First-principles data

Formula, Symmetry, System, Theory, Remark, Result
amorphous oxide with a metal composition of In:Ga:Zn = 5:1:3, -, "O atom (bonded to 1 In, 1 Ga and 1 Zn at 1.83 to 1.99 Å), undefected host, quenched structure no. 3", HSE06 on r²SCAN geometries, such values missed their lab check; a learned potential made the glass, ¹⁷O NMR quadrupolar coupling parameter C_Q 5.25 MHz
isolated neutral Si–Ge diatomic system, -, "most stable electronic state found, E = 0 for the dissociated atoms", scalar-relativistic LDA, not checked against measurements, interaction energy at a separation of 0.5 Å 882.1 eV; interaction energy at a separation of 0.6 Å 504.6 eV; interaction energy at a separation of 0.7 Å 285.9 eV; interaction energy at a separation of 0.8 Å 167.2 eV; interaction energy at a separation of 0.9 Å 102.3 eV; interaction energy at a separation of 1 Å 64.84 eV
"a-InGaZnO4 (low density, 5.53 g/cc)", -, "Zn atom (bonded to 5 O at 1.92 to 2.30 Å), undefected host, quenched structure no. 5", r²SCAN with semicore states, such values missed their lab check; a learned potential made the glass, electric quadrupole interaction constant C_Q(⁶⁷Zn) 17.0 MHz
o-HfO2, Pca2_1, "substitutional Si impurity at the Hf site next to a substitutional Si impurity at the Hf site, ground-state structure at each charge state q", DD-r²SCAN, not checked against measurements, "relaxation volume at charge -2, Fermi level at the top of the valence band 10.0 Å³; relaxation volume at charge -2, Fermi level at the bottom of the conduction band 6.3 Å³; change in formation energy per unit tensile biaxial strain in the (001) plane for charge state -2 with the Fermi level at the valence band maximum -216 meV/%; ∂E_form/∂ε for [100] uniaxial loading with free lateral relaxation, tensile strain positive, charge -2, Fermi energy at the VBM -74 meV/%"
OH overlayer on Rh(211), -, simulation cell of 1.07 nm² in the surface plane, rev-vdW-DF2, -, "electron work function at a surface coverage of 15.9 nm⁻² 5.75 eV; adsorbate Bader charge, averaged over the adlayer, at 15.9 adsorbates/nm² -0.37 e; electron work function at a surface coverage of 16.9 nm⁻² 5.52 eV; adsorbate Bader charge, averaged over the adlayer, at 16.9 adsorbates/nm² -0.37 e"
gas-phase reaction Zr(NEtMe)4 + H2O → Zr(NEtMe)3(OH) + HNEtMe, -, -, r²SCAN-D4//PBE0-D3(BJ), not checked against measurements, "heat of reaction at 298 K (ΔH, negative if exothermic) -68.7 kJ/mol"
Cu substituting for Si at the Σ19 (331)[1-10] symmetric tilt grain boundary in diamond-cubic Si, -, "charge number 0, interfacial solute concentration of one atom per 0.97 nm^2", DFT (PBEsol), not checked against measurements, "lowest segregation energy, referenced to a substitutional site in bulk Si (negative values favour segregation) -0.46 eV"
WS2 monolayer on a polar single-layer CuInP2Se6 substrate, -, "(2×2) on (1×1), polar sheet strained to be commensurate, its out-of-plane polarisation away from the WS2 stacked on its non-Cu side", r²SCAN+rVV10, not checked against measurements, VB offset (positive when the WS2 edge lies above the polar layer's) 0.022 eV; valence band edge Ev of WS2 referenced to the vacuum level beneath the polar layer -5.499 eV; CBM of WS2 relative to the CBM of the polar layer 0.436 eV; WS2 CBM referenced to the vacuum level on the polar-layer side -3.579 eV
Mo(NH3)I(ad) → Mo(NH2)(HI)(ad) step on the Mo/N termination of β-Mo2N(001), -, -, optB88-vdW//rev-vdW-DF2, this method puts whole depositions too far uphill, ΔE_rxn (species adsorbed separately) 1.32 eV
hydroxylated α-Al2O3(0001) slab carrying 15.3 bridging OH groups per square nanometer of surface, -, "surface O atom (bonded to H and 2 Al, and to Zr of the adsorbate; donating 2 H bonds to O; level with the adsorbate-free surface's top heavy atom; one of 2 alike) beside the adsorbed product of the step O-H* + ZrCl4 → O-ZrCl3* + HCl, coverage = 0.73/nm2", r²SCAN ΔSCF on r²SCAN+rVV10 geometries, "its lab check passed, but had no case like this; the product may have lower forms", O 1s XPS peak position on a binding-energy scale zeroed at the adsorbate-free surface's vacuum level and calibrated with one measured line 535.94 eV; ΔEB(O 1s) relative to the substrate line 1.70 eV; O 1s initial-state shift vs. the substrate line 1.28 eV; screening component of the substrate-referenced oxygen 1s binding-energy shift 0.42 eV
Al7BN8, Cm, "substitutional H impurity at the N site, ordered alloy, 2a site coordinated by 1 B and 3 Al at an average distance of 1.83 Å", hybrid DFT (HSE06), the host's gap may be too narrow, ε(0/2+) − Ev 2.90 eV; Ec − ε(0/2+) 2.16 eV
hydrolytic cleavage of the Si-Si bond of Si(OH)3-SiH3 in liquid water (cluster model for Si), -, "+4 explicit H2O, pure H2O, associative", LC-ωPBE-D3(BJ)/SMD//B3LYP-D4, this method missed its lab check, Δ‡G at 25 °C (greatest increase from the reactants or any preceding local minimum) 106.7 kJ/mol; log10 of the per-bond transition state theory rate in s⁻¹ at 25 °C in pure H2O -5.9